Simulation summary

WTi3O8 in Cm, (001) in-plane biaxial strain of -2.4%
functional: r²SCAN
remark: doubtful: the cell's symmetry or starting geometry may have kept it from a lower structure
density of states within about 0.4 eV of the Fermi energy: 0.289 states/eV per atom
E(ε) − E(0): 29.91 meV atom⁻¹
half-trace of the in-plane stress tensor (compression negative): 0.229 GPa

Hf6C5N in P-3m1
functional: PW91
density of states within about 0.4 eV of the Fermi energy: 0.148 states/eV per atom

TaW2MoSe8 in P3m1, (0001) in-plane biaxial strain of -3.6%
functional: GGA-PBEsol
density of states within about 0.4 eV of the Fermi energy: 0.250 states/eV per atom

FeSeO4 in Cmcm
functional: GGA-PBEsol
remark: not the ground state
density of states within about 0.4 eV of the Fermi energy: 0.429 states/eV per atom
degree of spin polarisation around EF: -78.02 %
highest spin magnetic moment among all atomic sites: 1.568 Bohr magnetons

Ba2Fe4S3Se3 in Amm2, +1.5% [010]/[001] shear strain
functional: r²SCAN
remark: doubtful
density of states within about 0.4 eV of the Fermi energy: 0.535 states/eV per atom

TiV2MoN4 in P3m1, P3m1 atomic arrangement with 4% mixed pairs
functional: TPSS
density of states within about 0.4 eV of the Fermi energy: 0.416 states/eV per atom

Mn3SnN in R-3m, at 16 GPa
functional: GGA-PBE
density of states within about 0.4 eV of the Fermi energy: 0.831 states/eV per atom
highest spin magnetic moment among all atomic sites: 1.303 Bohr magnetons
experiment: Mn3SnN (T1 tetragonal (c/a > 1)) at ambient pressure: ordered moment 3.5 μB (for Mn, Mn(III) site, approximate, preliminary data, neutron diffraction)

IrCo4Al7 in Pmmm, -1% biaxial strain in the (001) plane
functional: GGA-PBE
density of states within about 0.4 eV of the Fermi energy: 0.622 states/eV per atom
E(ε) − E(0): 3.650 meV atom⁻¹
half-trace of the in-plane stress tensor (compression negative): -3.884 GPa

FeCoTi4O8 in F-43m
functional: GGA-PBE
density of states within about 0.4 eV of the Fermi energy: 0.697 states/eV per atom
degree of spin polarisation around EF: -58.63 %
highest spin magnetic moment among all atomic sites: 3.313 Bohr magnetons

ZrTiTa2Ir4Si4 in Pm, -3% biaxial strain in the (001) plane
functional: WC
density of states within about 0.4 eV of the Fermi energy: 0.506 states/eV per atom

TiMoN2 in P3m1, +2.4% (0001) biaxial strain, out-of-plane dimension fixed
functional: GGA-PBE
density of states within about 0.4 eV of the Fermi energy: 0.488 states/eV per atom
E(ε) − E(0): 21.78 meV atom⁻¹
half-trace of the in-plane stress tensor (compression negative): 14.04 GPa

Hf3WO8 in Pmmm, +3% (001) biaxial strain, out-of-plane dimension fixed
functional: GGA-PBEsol
remark: doubtful: the average over energy may be far from the value at the Fermi level itself, and can even change the other way
density of states within about 0.4 eV of the Fermi energy: 0.416 states/eV per atom